{"compound": "Mn6Pd5Ni", "space_group": "Immm, no. 71", "method": "PET-OMat-S (machine-learned potential)", "remark": "not the ground state", "frequency of the lowest Γ-point optical mode (negative values denote imaginary frequencies) [cm⁻¹]": 75.39}
{"compound": "CoNi3Cu2", "space_group": "P-3m1, no. 164", "method": "PET-OMat-S (machine-learned potential)", "frequency of the lowest Γ-point optical mode (negative values denote imaginary frequencies) [cm⁻¹]": 111.2}
{"compound": "Y3NbO7", "space_group": "Cmcm, no. 63", "method": "GGA-PBEsol", "frequency of the lowest Γ-point optical mode (negative values denote imaginary frequencies) [cm⁻¹]": -98.31, "mean electronic dielectric constant ε∞": 4.994, "static refractive index n(0) averaged over directions": 2.235}
{"compound": "YRhH6", "space_group": "R-3m, no. 166", "method": "GGA-PBEsol", "frequency of the lowest Γ-point optical mode (negative values denote imaginary frequencies) [cm⁻¹]": 76.28}
{"compound": "krypton (Kr)", "space_group": "P63/mmc, no. 194", "system": "+1% uniaxial deformation along [1-100]", "method": "rVV10", "frequency of the lowest Γ-point optical mode (negative values denote imaginary frequencies) [cm⁻¹]": 26.06}
{"compound": "Co6AlGaSi4", "space_group": "P6/mmm, no. 191", "method": "GGA-PBEsol", "frequency of the lowest Γ-point optical mode (negative values denote imaginary frequencies) [cm⁻¹]": 86.75}
{"compound": "TaWB", "space_group": "P4/mbm, no. 127", "method": "r²SCAN", "frequency of the lowest Γ-point optical mode (negative values denote imaginary frequencies) [cm⁻¹]": 92.16}
{"compound": "LuLiSn2", "space_group": "P4/nmm, no. 129", "method": "HSE", "frequency of the lowest Γ-point optical mode (negative values denote imaginary frequencies) [cm⁻¹]": 44.26}
{"compound": "Co4PtPd2Ni3", "space_group": "P4mm, no. 99", "method": "EAM (force field)", "frequency of the lowest Γ-point optical mode (negative values denote imaginary frequencies) [cm⁻¹]": 51.29}
{"compound": "Ti3MoCu2", "space_group": "P-3m1", "method": "EAM (force field)", "frequency of the lowest Γ-point optical mode (negative values denote imaginary frequencies) [cm⁻¹]": 88.88}
{"compound": "Ca3Mg2Au2P4", "space_group": "P-3m1, no. 164", "method": "GGA-PBEsol", "frequency of the lowest Γ-point optical mode (negative values denote imaginary frequencies) [cm⁻¹]": 48.84, "spectral reflectance at 589 nm [%]": 44.47, "refractive index at a wavelength of 589 nm": 4.376, "absorption index k at 589 nm": 1.618, "refractive index at a wavelength of 193 nm": 1.176, "absorption index k at 193 nm": 2.001}
{"compound": "Pt2Co3", "space_group": "P-3m1", "method": "GGA-PBEsol", "frequency of the lowest Γ-point optical mode (negative values denote imaginary frequencies) [cm⁻¹]": 17.71}